First-principles data

Task: estimate the r2SCAN result for tetragonal intermetallic Sc2GaSn3(001) [I4_1/amd] (thickness t = 15.1 Å).
Answer: density of states within about 0.2 eV of the Fermi level 0.495 states/eV per atom

Q: What does PBEsol give for hexagonal hafnium zirconium gallium antimonide (Hf3Zr3GaSb2) [P-62m]?
A: The bulk modulus is 127 GPa.

Q: What does r2SCAN give for a bismuth-on-antimony substitution (Bi_Sb) (next to 4 Ga) in trigonal gallium aluminum antimonide (Ga2AlSb3) [P31m] (1 out of 18)?
A: The lattice constant a is 7.520 Å, the lattice constant c is 7.155 Å, the mean distance from the doped site to its 4 nearest neighbours is 2.722 Å and the change in volume per atom is 0.559 %.

Q: What does GW (G0W0@r2SCAN) give for a neutral Zr vacancy (4-fold site) in Zr3PbO8 [I-42m] (24-atom cell)?
A: The calculated widest gap near the Fermi level is 1.727 eV and the calculated gap between filled and empty levels is 1.727 eV.

Task: estimate the r2SCAN+rVV10 result for Cl substituting for S in Sr2Fe3O3S2 [Pbam] (1 in 8) (remark: doubtful: it includes the strain energy of another functional's geometry).
Answer: substitution energy -0.11 eV

Task: estimate the PBEsol result for AlIn3SbTe3 [Immm] (remark: doubtful: the cell and its end members may not have kept one structure).
Answer: energy of mixing from In4SbTe3 and Al4SbTe3 in the I4/mmm structure 15.27 meV/atom

Q: What does r2SCAN give for a neutral vacancy on the strontium sublattice (v_Sr) (6-fold site) in trigonal O8 Si2 Sr3 V1 [P-3m1] (supercell size: 42 atoms)?
A: The mean outward shift of the defect site's first shell of neighbours is 0.126 Å and the largest shift of a host atom is 0.518 Å.

Task: estimate the HSE06 result for a silver-on-tin substitution (Ag_Sn) in chalcopyrite CdSnP2 (1 out of 8).
Answer: calculated widest gap near the Fermi level 0.842 eV and calculated gap between filled and empty levels 0.000 eV
Measurements on undoped CdSnP2 (I-42d) find a band gap of 1.2 eV.

Q: What does HSEsol give for rhombohedral intermetallic Mg4Cu2Zn(0001) [R-3m] (thickness t = 7.0 Å) (remark: doubtful: it includes the strain energy of another functional's geometry)?
A: The surface energy is 0.89 J/m2.

Task: estimate the HSE12s result for a cadmium-on-tin substitution (Cd_Sn) (10-fold site) in hexagonal intermetallic Pt2Sn3 [P6_3/mmc] (16.7% Cd doping).
Answer: density of states within about 0.4 eV of the Fermi level 0.256 states/eV per atom

Q: What does optPBE-vdW give for a sheet of TeSe2 [R-3m] (3 layers)?
A: The electron affinity is 5.51 eV.

Task: estimate the r2SCAN result for a chromium-on-copper substitution (Cr_Cu) in L1₁-ordered PtCu (1 out of 16).
Answer: substitution energy -0.17 eV